Simulation summary

Crystal  Space group  Case  Method  Result
Co₇Pt₂Y₃  R3̄m  -  BEEF-vdW  density of states within about 0.4 eV of the Fermi energy 1.166 states/eV per atom; spin polarization P close to the Fermi level -59.38 %; largest local spin magnetic moment μ_spin 1.328 μB
AgCu₂Ga₅  Cm  -  PBEsol  E_form -0.02 eV per atom
Ta3Ru3Ga2  R3m  -  r2SCAN+SOC  density of states within about 0.2 eV of the Fermi energy 0.581 states/eV per atom
B27 SiTi  -  +4.5% shear strain between [010] and [001]  PBEsol+DMFT  maximum PM-phase persistent d-shell moment 0.066 μB; largest instantaneous d-shell magnetic moment 1.637 μB; QP mass enhancement 1.136